At the r2SCAN+rVV10 level, a vacuum-separated ZrO₂ (112) slab containing 8 cation planes and constructed from the tetragonal structure (space group P42/nmc) (hkl in the 3.6 × 3.6 × 5.2 Å cell setting, NH-for-O substitution at 1 per 37 Å² on each face) (remark: not checked against measurements; it may have no barrier to the lower form; only metastable) shows a mean metal–ligand bond distance ⟨d⟩ in metal layer 1 numbered from the surface and averaged over the two faces of 2.133 angstrom, a mean metal–ligand bond distance ⟨d⟩ in metal layer 2 numbered from the surface and averaged over the two faces of 2.124 angstrom, a mean metal–ligand bond distance ⟨d⟩ in metal layer 3 numbered from the surface and averaged over the two faces of 2.173 angstrom and a mean metal–ligand bond distance ⟨d⟩ in metal layer 4 numbered from the surface and averaged over the two faces of 2.154 angstrom.
According to r2SCAN+rVV10, a freestanding (101)-oriented Hf₀.₅Zr₀.₅O₂ thin film 8 cation layers thick, cut from the ferroelectric orthorhombic Pca2_1 phase (polar axis: c, ordering: alternate Hf and Zr planes, adsorbate loading per face: 4 H₂O per 37 Å²) (remark: not checked against measurements; it may have no barrier to the lower form; only metastable) has a mean metal–ligand bond distance ⟨d⟩ in metal layer 1 numbered from the positive polar face of 2.118 angstrom, a mean metal–ligand bond distance ⟨d⟩ in metal layer 2 numbered from the positive polar face of 2.128 angstrom, a mean metal–ligand bond distance ⟨d⟩ in metal layer 3 numbered from the positive polar face of 2.132 angstrom, a mean metal–ligand bond distance ⟨d⟩ in metal layer 4 numbered from the positive polar face of 2.124 angstrom, a mean metal–ligand bond distance ⟨d⟩ in metal layer 5 numbered from the positive polar face of 2.129 angstrom and a mean metal–ligand bond distance ⟨d⟩ in metal layer 6 numbered from the positive polar face of 2.126 angstrom.
According to r2SCAN+rVV10, a freestanding (001)-oriented film of TiO₂ in the α-PbO₂ structure (Pbcn, 2 cation layers thick) (4.5 x 5.5 x 4.9 Å reference cell for hkl, uncovered surfaces) (remark: not checked against measurements; the film left that phase as it relaxed, and what it became depends on the search) has a mean metal–ligand bond distance ⟨d⟩ in metal layer 1 numbered from the surface and averaged over the two faces of 1.861 angstrom.
According to r2SCAN+rVV10, a vacuum-separated HfO₂ (001) slab containing 6 cation planes and constructed from the tetragonal structure (space group P42/nmc) (hkl in the 3.6 × 3.6 × 5.2 Å cell setting, NH-for-O substitution at 1 per 25 Å² on each face) (remark: not checked against measurements; it may have no barrier to the lower form; only metastable) has a mean metal–ligand bond distance ⟨d⟩ in metal layer 1 numbered from the surface and averaged over the two faces of 2.068 angstrom, a mean metal–ligand bond distance ⟨d⟩ in metal layer 2 numbered from the surface and averaged over the two faces of 2.115 angstrom and a mean metal–ligand bond distance ⟨d⟩ in metal layer 3 numbered from the surface and averaged over the two faces of 2.128 angstrom.